Crystal & System & Theory & Remark & log10 k_f(200 °C) in s⁻¹ & log10 k_f(300 °C) in s⁻¹ & log10 k_f(400 °C) in s⁻¹ & log10 k_b (s⁻¹ per site, unit coverages) at 300 °C \\
\hline
reaction Ru(dmbd)* → Ru(CH3C(CH)C(CH2)CH3)* + H* on Ru(0001) & dmbd: 2,3-dimethylbutadiene & harmonic transition-state theory on r2SCAN+rVV10//rev-vdW-DF2 & the same calculation in rev-vdW-DF2 missed its lab check on barriers & 10.9 & 11.1 & 11.2 & 7.9 \\